Computed values

compound & system & functional & remark & solution energy (taking up bixbyite Lu2O3 and giving off rutile TiO2) [eV per Lu] & doping-induced change in vacuum-level offset (absolute value) [eV] \\
\hline
freestanding anatase-phase (I41/amd) TiO$_2$ nanosheet with (101) faces and 6 cation layers & 2×1 in-plane supercell, bare slab, 2 Lu replacing Ti plus 1 O vacancy in a 39 Å² cell, dopants in the film's middle layers & r2SCAN on r2SCAN+rVV10 geometries & not checked against measurements & 1.005 & 0.51 \\